First-principles data

- ordered Ga0.5Al0.5P0.75As0.25 (Pmm2), neutral vacancy on the Al sublattice, supercell of 32 atoms: DFT (PBE) average outward displacement of the defect's nearest neighbors -0.096 Å, maximum change in position of a host atom 0.216 Å
- HfTa2Mo2C5 (C2/m), neutral vacancy on the Ta sublattice, supercell of 30 atoms: DFT (PBE) average outward displacement of the defect's nearest neighbors 0.041 Å, maximum change in position of a host atom 0.158 Å
- ZrTaC2 (R-3m), neutral C vacancy, 28-atom cell: DFT (PBEsol) average outward displacement of the defect's nearest neighbors 0.084 Å, maximum change in position of a host atom 0.105 Å
- AuAg2 (Cm), neutral Au vacancy (site 2 of 4), 36-atom cell: DFT (PBEsol) average outward displacement of the defect's nearest neighbors -0.043 Å, maximum change in position of a host atom 0.047 Å
- Rh2O3(II)-type Al2O3, neutral vacancy on the O sublattice (site 2 of 2), supercell of 40 atoms: DFT (PBE) average outward displacement of the defect's nearest neighbors -0.061 Å, maximum change in position of a host atom 0.157 Å
- ordered InAs0.6Sb0.4 (Cm), neutral vacancy on the As sublattice (site 3 of 3), supercell of 30 atoms: DFT (PBEsol) average outward displacement of the defect's nearest neighbors -0.382 Å, maximum change in position of a host atom 1.140 Å
- In4BAs2Sb3 (Cm), neutral In-on-As antisite (site 2 of 2), 30-atom cell: DFT (PBEsol) average outward displacement of the defect's nearest neighbors 0.080 Å, maximum change in position of a host atom 0.086 Å
- ScGa3O6 (R3), neutral Ga antisite on the Sc site, supercell of 40 atoms: DFT (PBE) average outward displacement of the defect's nearest neighbors -0.067 Å, maximum change in position of a host atom 0.093 Å
- LaAgSb2 (P4/nmm), neutral vacancy on the Ag sublattice, supercell of 32 atoms: DFT (r2SCAN) average outward displacement of the defect's nearest neighbors -0.029 Å, maximum change in position of a host atom 0.087 Å
- ordered Ge0.5Si0.5O2 (Cmmm), neutral vacancy on the O sublattice (next to 2 Ge and 1 Si), supercell of 48 atoms: DFT (PBE) average outward displacement of the defect's nearest neighbors -0.006 Å, maximum change in position of a host atom 0.236 Å
- ordered Sc0.8Ga0.2N (R-3m), neutral vacancy on the Ga sublattice, supercell of 40 atoms: DFT (PBE) average outward displacement of the defect's nearest neighbors 0.106 Å, maximum change in position of a host atom 0.106 Å
- D019 Ti3Sn (P63/mmc), neutral Sn antisite on the Ti site, supercell of 24 atoms: DFT (PBEsol) average outward displacement of the defect's nearest neighbors 0.021 Å, maximum change in position of a host atom 0.133 Å
- GeSi2N4 (Pm), neutral vacancy on the Ge sublattice (site 1 of 2), supercell of 28 atoms: DFT (PBEsol) average outward displacement of the defect's nearest neighbors 0.013 Å, maximum change in position of a host atom 0.180 Å
- pyrite-type PtSb2, neutral Pt antisite on the Sb site, supercell of 24 atoms: DFT (r2SCAN) average outward displacement of the defect's nearest neighbors -0.040 Å, maximum change in position of a host atom 0.246 Å
- In2AsSb (R3m), neutral As-on-Sb antisite (site 2 of 2), 32-atom cell: DFT (PBEsol) average outward displacement of the defect's nearest neighbors -0.121 Å, maximum change in position of a host atom 0.131 Å
- B2 CoFe (Pm-3m), neutral Co-on-Fe antisite, 32-atom cell: DFT (PBE) average outward displacement of the defect's nearest neighbors 0.016 Å, maximum change in position of a host atom 0.027 Å
- CoPt2NiAl4 (Amm2), neutral Co antisite on the Al site (site 1 of 2), (001) biaxial strain ε = +1.5% (indexed on the ordered crystal's axes), 32 atoms per cell: DFT (PBEsol) average outward displacement of the defect's nearest neighbors -0.009 Å, maximum change in position of a host atom 0.115 Å
- NbWS3Se (P3m1), neutral vacancy on the S sublattice (site 3 of 3), supercell of 24 atoms: rev-vdW-DF2 average outward displacement of the defect's nearest neighbors -0.041 Å, maximum change in position of a host atom 0.045 Å
- LaY3N4 (Cmmm), neutral vacancy on the La sublattice, supercell of 32 atoms: DFT (PBEsol) average outward displacement of the defect's nearest neighbors 0.161 Å, maximum change in position of a host atom 0.179 Å
- Mg2CoO4 (Fd-3m), neutral vacancy on the Mg sublattice, supercell of 28 atoms: DFT (PBE) average outward displacement of the defect's nearest neighbors 0.140 Å, maximum change in position of a host atom 0.164 Å
- FeIrMn2 (Fm-3m), neutral Ir-on-Mn antisite, 32-atom cell: DFT (PBE) average outward displacement of the defect's nearest neighbors 0.034 Å, maximum change in position of a host atom 0.074 Å
- ordered Mg0.25Zn0.75O (Cm), neutral vacancy on the Zn sublattice (site 1 of 3), -2.4% biaxial strain in the (11-20) plane, 32-atom supercell: DFT (PBEsol) average outward displacement of the defect's nearest neighbors 0.206 Å, maximum change in position of a host atom 0.489 Å
- ordered GeS0.25Se0.25Te0.5 (Pm), neutral vacancy on the Te sublattice (site 1 of 2), supercell of 32 atoms: rVV10 average outward displacement of the defect's nearest neighbors -0.563 Å, maximum change in position of a host atom 0.618 Å
- ordered ZrGe0.5Si0.5O4 (I-4), neutral vacancy on the Zr sublattice (site 2 of 2), supercell of 24 atoms: DFT (PBEsol) average outward displacement of the defect's nearest neighbors 0.199 Å, maximum change in position of a host atom 0.577 Å
- monoclinic WO3 (P21/c), neutral O vacancy (site 2 of 6), 32-atom cell: DFT (r2SCAN) (remark: doubtful: the result may have an error that comes from the set-up or the analysis) average outward displacement of the defect's nearest neighbors 0.330 Å
- ordered Sn0.5Ge1.5SiN4 (Pm), neutral vacancy on the N sublattice (site 3 of 8), supercell of 42 atoms: DFT (PBEsol) average outward displacement of the defect's nearest neighbors -0.043 Å, maximum change in position of a host atom 0.314 Å
- SnC (P63mc), neutral vacancy on the Sn sublattice (site 4 of 4), supercell of 48 atoms: DFT (PBEsol) average outward displacement of the defect's nearest neighbors 0.205 Å, maximum change in position of a host atom 0.219 Å
- Nb5Ge3 (Fmmm), neutral vacancy on the Nb sublattice (4-fold site), supercell of 32 atoms: DFT-LDA average outward displacement of the defect's nearest neighbors -0.219 Å, maximum change in position of a host atom 0.220 Å
- Na2MnCl4 (Pbam), neutral vacancy on the Na sublattice, supercell of 28 atoms: DFT (PBEsol) average outward displacement of the defect's nearest neighbors 0.073 Å, maximum change in position of a host atom 0.343 Å
- TaNb2C3 (I4/mmm), neutral vacancy on the C sublattice (next to 2 Nb and 4 Ta), supercell of 30 atoms: DFT (r2SCAN) average outward displacement of the defect's nearest neighbors 0.077 Å, maximum change in position of a host atom 0.101 Å
- Cd3SeTe2 (P3m1), neutral Te antisite on the Se site (site 2 of 2), supercell of 36 atoms: DFT (PBEsol) average outward displacement of the defect's nearest neighbors 0.132 Å, maximum change in position of a host atom 0.158 Å
- NbWCN (Pmm2), neutral vacancy on the C sublattice, supercell of 32 atoms: DFT (r2SCAN) average outward displacement of the defect's nearest neighbors 0.013 Å, maximum change in position of a host atom 0.041 Å